Task: estimate the HSE result for Se5 Sn1 Zn4 [I4/mmm] (remark: doubtful: it includes the strain energy of another functional's geometry).
Answer: ΔH$_{f}$ -0.47 eV atom⁻¹

Q: What does PET-MAD-S 1.6+D3(BJ) (machine-learned potential) give for LuHBrI [P-3m1]?
A: The ΔH$_{f}$ is -1.64 eV atom⁻¹.

Q: What does r²SCAN give for Ge1 Li1 Pd1 Sc1 [P$\bar{4}$3m]?
A: The ΔH$_{f}$ is -0.54 eV atom⁻¹.

Task: estimate the DFT-LDA result for B8 Cr1 Mn1 [P2/m] (remark: doubtful: it includes the strain energy of another functional's geometry).
Answer: ΔH$_{f}$ -0.34 eV atom⁻¹

Q: What does r²SCAN give for HfTi2MoC2N2 [P1]?
A: The ΔH$_{f}$ is -1.23 eV atom⁻¹.

Task: estimate the MACE-MPA-0 (machine-learned potential) result for EuCa2Sn4 [Immm].
Answer: ΔH$_{f}$ -0.55 eV atom⁻¹

Q: What does GGA-PBEsol give for Hg4 S2 Se1 Sn4 Te5 [P2/m]?
A: The ΔH$_{f}$ is -0.17 eV atom⁻¹.

Q: What does SCAN+rVV10 give for MgPtGa [I4mm]?
A: The ΔH$_{f}$ is -0.75 eV atom⁻¹.

Q: What does r2SCAN+rVV10 give for Co3 Pt2 Si4 [P3m1]?
A: The ΔH$_{f}$ is -0.21 eV atom⁻¹.

Q: What does mBEEF give for Cr4 Se8 Ti1 [P$\bar{3}$m1] (remark: doubtful: it includes the strain energy of another functional's geometry)?
A: The ΔH$_{f}$ is -0.74 eV atom⁻¹.

Task: estimate the SevenNet-0 (machine-learned potential) result for Pt7 Ru2 [P$\bar{3}$1m].
Answer: ΔH$_{f}$ 0.04 eV atom⁻¹

Q: What does HSE give for Al2 Cu1 Sb1 Se2 [I$\bar{4}$m2] (remark: doubtful: it includes the strain energy of another functional's geometry)?
A: The ΔH$_{f}$ is -0.57 eV atom⁻¹.

Task: estimate the r2SCAN-L result for Ag1 Cl4 Cu2 [P$\bar{4}$2m] (remark: doubtful: it includes the strain energy of another functional's geometry).
Answer: ΔH$_{f}$ -0.62 eV atom⁻¹

Task: estimate the vdW-DF result for KInTe [Cmcm] (remark: doubtful: it includes the strain energy of another functional's geometry).
Answer: ΔH$_{f}$ -0.77 eV atom⁻¹

Task: estimate the HSE result for Ge2 Ni1 Pt1 Si2 Zr4 [Cm].
Answer: ΔH$_{f}$ -1.04 eV atom⁻¹

Q: What does HSE give for Ni7 Pd9 [I4/mmm] (remark: doubtful: the run may have ended in a false, metastable or unconverged electronic or spin state)?
A: The ΔH$_{f}$ is -0.19 eV atom⁻¹.